DFT results

At the LAK on r2SCAN geometries level, a Ga atom (with a share of the trapped electrons; neighbours O at 1.87, 1.89 and 1.95 Å; nearest metal Ga at 2.39 Å; 4.68 Å from the defect) at interstitial H (charge -1; as a hydroxyl; nearest metals Ga at 2.4 Å, Zn at 2.5 Å, Zn at 2.5 Å, Ga at 2.6 Å and Ga at 2.7 Å) in amorphous Ga-Zn oxide (Ga:Zn = 5:1) (remark: such values missed their lab check; a learned potential made the glass; metals trap two of the electrons; includes a lasting rearrangement of the glass; the sign means little, as η is near 1) shows a C_Q(⁷¹Ga) of -21.2 MHz and a quadrupole asymmetry parameter η of 0.98.

At the DFT-r2SCAN level, a Ga atom (bonded to 4 O and 1 H; to 4 O without the defect; 1.82 Å from the defect) at an O vacancy with two H 3.9 and 4.1 Å away (charge 0; as two H on metals; the missing O was bonded to 3 Ga; the metals nearest to the vacant site are Ga at 2.1 Å, Ga at 2.1 Å, Ga at 2.8 Å, Ga at 2.9 Å and Ga at 2.9 Å) in amorphous In-Ga mixed oxide with a molar In-to-Ga ratio of 1:5 (remark: such values missed their lab check; a learned potential made the glass; includes a lasting rearrangement of the glass) shows a C_Q(⁷¹Ga) of -20.9 MHz and a quadrupole asymmetry parameter η of 0.56.

At the HSE06 on r2SCAN geometries level, a Ga atom (bonded to 4 O; 3.74 Å from the defect) at an O vacancy (charge 0; the missing O was bonded to 3 Ga; nearest metals Ga at 1.6 Å, Ga at 1.6 Å, Ga at 2.7 Å, Ga at 3.1 Å and Ga at 3.6 Å) in amorphous Ga2O3 (remark: such values missed their lab check; a learned potential made the glass) shows a C_Q(⁷¹Ga) of -10.4 MHz.

According to LAK on r2SCAN geometries, a Ga atom (bonded to 4 O at 1.86 to 1.89 Å) (the higher in coupling of 2 such) in amorphous In-Ga mixed oxide with a molar In-to-Ga ratio of 1:1 (defect-free quenched configuration #5) (remark: such values missed their lab check; a learned potential made the glass) has a C_Q(⁷¹Ga) of -11.0 MHz.

At the HSE06 on r2SCAN geometries level, a Ga atom (bonded to 4 O; to 5 O without the defect; 3.27 Å from the defect) at two interstitial H from a split H2 (charge 0; as one H on metal and a hydroxyl; the metals nearest to either H are Zn at 1.7 Å, Zn at 1.8 Å, Ga at 2.3 Å, Zn at 2.5 Å and In at 2.7 Å) in amorphous InGaZnO_x (In/Ga/Zn molar ratio 1/3/6) (remark: such values missed their lab check; a learned potential made the glass) shows a C_Q(⁷¹Ga) of 31.3 MHz.

According to DFT-r2SCAN, a Ga atom (with a share of the trapped electrons; neighbours O at 1.88, 1.92 and 1.94 Å; nearest metal Ga at 2.56 Å; 1.84 Å from the defect) at an O vacancy holding one H (charge -1; as H on metal; the missing O was bonded to 3 Ga and 1 Zn; nearest metals Ga at 1.5 Å, Ga at 1.8 Å, Zn at 2.2 Å, Ga at 2.4 Å and Zn at 3.4 Å) in amorphous InGaZnO_x (In/Ga/Zn molar ratio 1/4/1) (remark: such values missed their lab check; a learned potential made the glass; it may ionize in a larger cell; metals trap two of the electrons, and in HSE06 such forms are almost never as stable as charge +1) has a C_Q(⁷¹Ga) of 26.1 MHz and a quadrupole asymmetry parameter η of 0.54.

According to LAK on r2SCAN geometries, a Ga atom (bonded to 5 O; to 4 O without the defect; 2.59 Å from the defect) at interstitial H (charge +1; as a hydroxyl; nearest metals Ga at 2.4 Å, Zn at 2.5 Å, Ga at 2.6 Å, Ga at 3.0 Å and Ga at 3.1 Å) in amorphous Ga-Zn mixed oxide with a molar Ga-to-Zn ratio of 2:1 (remark: such values missed their lab check; a learned potential made the glass) has a C_Q(⁷¹Ga) of -18.8 MHz.

At the HSE06 on r2SCAN geometries level, a Ga atom (bonded to 4 O; 3.90 Å from the defect) at an O vacancy holding two H (charge 0; as two H on metals; the missing O was bonded to 1 In, 1 Ga and 1 Zn; nearest metals Ga at 1.8 Å, Zn at 1.9 Å, In at 2.2 Å, Ga at 3.2 Å and Ga at 3.5 Å) in amorphous In-Ga-Zn oxide (In:Ga:Zn = 3:2:1) (remark: such values missed their lab check; a learned potential made the glass) shows a C_Q(⁷¹Ga) of 22.6 MHz.